Calculated properties

- WRuIrPt [Pmm2]: MACE-MPA-0 (machine-learned potential) VRH shear modulus G 153.2 GPa, E_Hill 400.8 GPa, Voigt-Reuss-Hill Poisson ratio ν_VRH 0.308, polycrystalline P-wave velocity 5.403 km/s, aggregate shear-wave velocity VS 2.847 km/s, Debye temperature derived from elastic moduli 386.3 K
- InGaPSb [Pmm2]: DFT (PBEsol) VRH shear modulus G 30.10 GPa, E_Hill 76.89 GPa, Voigt-Reuss-Hill Poisson ratio ν_VRH 0.277, empirical Vickers hardness estimate 4.545 GPa, polycrystalline P-wave velocity 4.327 km/s, aggregate shear-wave velocity VS 2.402 km/s
- YMn2O4 [C2/c]: SevenNet-0 (machine-learned potential) (remark: not the ground state) VRH shear modulus G 42.65 GPa, E_Hill 113.3 GPa, Voigt-Reuss-Hill Poisson ratio ν_VRH 0.329, polycrystalline P-wave velocity 6.005 km/s, aggregate shear-wave velocity VS 3.033 km/s, Debye temperature derived from elastic moduli 425.7 K
- MgBeTe4 [P21/c]: PET-OMAD-S (machine-learned potential) VRH shear modulus G 30.56 GPa, E_Hill 76.28 GPa, Voigt-Reuss-Hill Poisson ratio ν_VRH 0.248, polycrystalline P-wave velocity 3.909 km/s, aggregate shear-wave velocity VS 2.263 km/s, Debye temperature derived from elastic moduli 255.0 K
- Ga4P2AsSb [R3m], in the In4P2AsSb lattice: DFT (PBE) VRH shear modulus G 24.08 GPa, E_Hill 48.16 GPa, elastic modulus C11 48.67 GPa, elastic modulus C12 2.81 GPa, elastic modulus C13 -1.66 GPa, elastic modulus C33 48.29 GPa
- In5GaP5Sb [P3m1], in the In5GaAs5Sb lattice: DFT (r2SCAN) VRH shear modulus G 29.64 GPa, E_Hill 71.84 GPa, elastic modulus C11 82.04 GPa, elastic modulus C12 24.65 GPa, elastic modulus C13 14.95 GPa, elastic modulus C33 101.2 GPa
- CuSnO3 [C2/m]: SevenNet-l3i5 (machine-learned potential) VRH shear modulus G 29.18 GPa, E_Hill 76.45 GPa, Voigt-Reuss-Hill Poisson ratio ν_VRH 0.310, polycrystalline P-wave velocity 4.309 km/s, aggregate shear-wave velocity VS 2.261 km/s, Debye temperature derived from elastic moduli 317.0 K
- NaLaSn2O6 [P4/mmm]: DFT (PBE) VRH shear modulus G 74.81 GPa, E_Hill 191.5 GPa, elastic modulus C11 272.7 GPa, elastic modulus C12 67.80 GPa, elastic modulus C13 88.84 GPa
- ScInGa2O6 [R3]: MACE-MPA-0 (machine-learned potential) VRH shear modulus G 70.41 GPa, E_Hill 184.1 GPa, elastic modulus C11 291.7 GPa, elastic modulus C12 142.6 GPa, elastic modulus C13 92.34 GPa, elastic modulus C33 223.9 GPa
- MnFe2NiB2 [Cmm2]: SevenNet-l3i5 (machine-learned potential) VRH shear modulus G 101.0 GPa, E_Hill 265.9 GPa, Voigt-Reuss-Hill Poisson ratio ν_VRH 0.317, polycrystalline P-wave velocity 7.076 km/s, aggregate shear-wave velocity VS 3.666 km/s, Debye temperature derived from elastic moduli 585.2 K
- Li2TaNbS6 [R-3]: SevenNet-l3i5 (machine-learned potential) VRH shear modulus G 30.70 GPa, E_Hill 77.84 GPa, elastic modulus C11 87.59 GPa, elastic modulus C12 26.90 GPa, elastic modulus C13 44.23 GPa, elastic modulus C33 105.5 GPa
- TiTaRu4 [F-43m]: MACE-MPA-0 (machine-learned potential) VRH shear modulus G 53.75 GPa, E_Hill 150.6 GPa, elastic modulus C11 297.8 GPa, elastic modulus C12 229.3 GPa, elastic modulus C44 72.71 GPa
- BaPdAgIn2 [I4mm]: SevenNet-0 (machine-learned potential) VRH shear modulus G 11.56 GPa, E_Hill 32.20 GPa, elastic modulus C11 65.90 GPa, elastic modulus C12 35.34 GPa, elastic modulus C13 46.93 GPa, elastic modulus C33 62.41 GPa
- Ba2ZrTiO6 [P4mm]: rigid-ion Morse (force field) (remark: doubtful) VRH shear modulus G 96.01 GPa, E_Hill 242.6 GPa, elastic modulus C11 310.7 GPa, elastic modulus C12 96.79 GPa, elastic modulus C13 104.1 GPa, elastic modulus C33 305.5 GPa
- FeIrMn2 [Fm-3m]: SevenNet-0 (machine-learned potential) VRH shear modulus G 42.44 GPa, E_Hill 118.8 GPa, elastic modulus C11 222.7 GPa, elastic modulus C12 182.6 GPa, elastic modulus C44 69.84 GPa, Voigt-Reuss-Hill Poisson ratio ν_VRH 0.399
- kesterite Cu2HgSnSe4: PBEsol+D3(BJ) VRH shear modulus G 16.69 GPa, E_Hill 46.06 GPa, elastic modulus C11 76.00 GPa, elastic modulus C12 58.77 GPa, elastic modulus C13 56.95 GPa, elastic modulus C33 77.72 GPa